First-principles data

ωB97X-D3(BJ) gives gaseous Co((CH3)3CNH)(acac) (acac: acetylacetonate) a μ_tot of 2.33 D.
ωB97X-D3(BJ) predicts that gaseous IrHCpBr(CO) has a μ_tot of 5.93 D.
rev-vdW-DF2 gives gaseous LaB6C6H36N3, the monomer of La2(C2H12B2N)6 (C2H12B2N has SMILES [BH3-][N+]([BH3-])(C)C) (from the crystal with space group Pna21, 4 formula units per primitive cell, hypothetical packing copied from the Y analogue) a total dipole moment μ_tot of 0.03 D.
ωB97X-D3(BJ) gives gaseous WBr3I2 a μ_tot of 0.69 D.
rev-vdW-DF2 predicts that gaseous Zr(C15H28N3)(NMe2)3 (C15H28N3 has SMILES CN(C)C(=NC1CCCCC1)[N-]C1CCCCC1) (derived from a hypothetical crystal (space group P21/c, 4 formula units per primitive cell) with the packing of the Ti analogue) has a total dipole moment μ_tot of 3.48 D and a d_avg(Zr–N) of 2.163 Å.
rev-vdW-DF2 predicts that gaseous C6H14S2Te (SMILES CC(C)S[Te]SC(C)C) (from the crystal with space group P1̄, 2 formula units per primitive cell) has a total dipole moment μ_tot of 0.40 D, a lowest harmonic frequency of 34 cm⁻¹ and a d_avg(Te–S) of 2.401 Å.
ωB97X-D3(BJ) predicts that gaseous MoH3Cl2 has a μ_tot of 0.46 D.
ωB97X-D3(BJ) predicts that gaseous Mo(SiH3O)(SiH3)Cl3 has a μ_tot of 3.82 D.
ωB97X-D3(BJ) predicts that gaseous TaH3(CH3C(O)O)Cp has a μ_tot of 3.31 D.
ωB97X-D3(BJ) predicts that gaseous MoH(OH)I4 has a μ_tot of 1.89 D.
ωB97M-V without VV10//ωB97X-D3(BJ) gives gaseous Pt(MeCp)HMe2 (name: hydridodimethyl(methylcyclopentadienyl)platinum) a μ_tot of 2.05 D.
ωB97X-D3(BJ) predicts that gaseous Pt(CH3O)2(MeCp)(CH3) has a μ_tot of 4.10 D.
ωB97X-D3(BJ) predicts that gaseous Ta(CH2)(CH3)2Cl2 has a μ_tot of 0.53 D.
ωB97X-D3(BJ) predicts that gaseous quartet Rh((CH3)3CNH)F5 (remark: a species has a lower, rearranged form; a species is a high-lying quartet, not what would really form) has a μ_tot of 8.23 D.
ωB97M-V without VV10//ωB97X-D3(BJ) gives gaseous Ti(NMe2)3(OSiH3) (name: tris(dimethylamido)(siloxo)titanium) a μ_tot of 1.94 D.
ωB97X-D3(BJ) predicts that gaseous Ir(SiHCl2)Cl2 has a μ_tot of 0.92 D.